DFT results

Zn₂Au₂Pd (space group R3̄m), (101̄1) surface plane, t_film = 10.8 Å; r2SCAN+SOC; work function Φ: 4.24 eV
CoV, (110) film, about 10 Å thick, with Cu for the outermost Co; r2SCAN (remark: doubtful); work function Φ: 4.52 eV
Ti₈C₂N (space group C2/m), (001) surface plane, t_film = 4.5 Å; r2SCAN; work function Φ: 4.24 eV
Fe5Al2 (space group R-3m), (0001) surface, 11.6 Å film; HSEsol; work function Φ: 3.85 eV
Al₄NiRh₂ (space group R3̄m), (112̄0) surface plane, t_film = 10.3 Å; r2SCAN+rVV10; work function Φ: 4.85 eV
AlZnNi₄Hf₂ (space group P3̄m1), (112̄0) surface plane, t_film = 10.1 Å; GAM; work function Φ: 4.20 eV
RuNb₈ (space group I4/mmm), (101) surface plane, t_film = 6.1 Å; r2SCAN; work function Φ: 3.61 eV
Mn₂La₂CGe₂ (space group C2/m), (010) surface plane, t_film = 8.2 Å; PBEsol; work function Φ: 3.72 eV
AlIrZrMg (space group F4̄3m), (110) surface plane, t_film = 11.3 Å; LDA; work function Φ: 3.94 eV
ZnMgSrGe₂ (space group I4̄m2), (100) surface plane, t_film = 4.4 Å; AM05; work function Φ: 2.20 eV
Cu₂BaSi (space group Pmmn), (100) surface plane, t_film = 12.5 Å; HSEsol+SOC; work function Φ: 2.88 eV
Ni₅Ge (space group Cmmm), (100) surface plane, t_film = 3.5 Å; HSE06 (remark: doubtful); work function Φ: 4.55 eV
Ni₃Y₂ (space group Cmce), (110) surface plane, t_film = 8.8 Å; r2SCAN; work function Φ: 3.36 eV
PtTe (space group P42/mmc), (101) surface, 6.8 Å film; HISS+SOC; work function Φ: 5.36 eV
CoZrSi (space group Pnma), (001) surface plane, t_film = 17.6 Å; PBEsol; work function Φ: 3.52 eV
Cu₃Pd₃Cr, thin film exposing the (0001) face, approximately 11 Å thick, indexed in the ordered unit cell, with Ti on the outermost Cr sites; r2SCAN; work function Φ: 4.78 eV